Computed values

V_O + 2H defect close to the Al2O3/Al0.25Ga0.75N(0001) interface, a-Al2O3/Al0.25Ga0.75N(0001) Ga-face, interface 1, 0.8 Å into the a-Al2O3; DFT (r2SCAN) (remark: one site in one model; the passivant doesn't stay bonded at the defect; includes a wider rearrangement of the stack; its depth differs with its charge; the same calculation in HSE06 missed its lab check); transition level above valence band of Al0.25Ga0.75N (+4/+2) 1.10 eV